## intermediate in aqueous H$_2$O$_2$ oxidation of the Al-N bond in the Al(OH)$_2$(H$_2$O)-NH$_2$ AlN cluster model, 3 further explicit waters, etchant at 1 mol/L, multistep oxidation; at this point: with the bond whole and a new group other than water on the metal
ωB97M-V/SMD//B3LYP-D4 results
Al-N Wiberg bond order (bond to the leaving group): 0.35
intrinsic atomic orbital charge on the central Al: 1.46 e
intrinsic atomic orbital charge on the leaving N: -0.80 e

## transition state 1 in the aqueous-phase Al–N scission of the AlN model cluster AlF$_2$(H$_2$O)-NHAl(OH)$_2$(H$_2$O) by HCl, 3 further explicit waters, etchant at 1 mol/L, its parts already together, a path on which the metal first binds the new group; at this point: Al-Cl forms and H transfer
ωB97M-V/SMD//B3LYP-D4 results
Al-N Wiberg bond order (bond to the leaving group): 0.45
intrinsic atomic orbital charge on the central Al: 1.43 e
intrinsic atomic orbital charge on the leaving N: -1.04 e
Al-Cl Wiberg bond order (forming bond): 0.44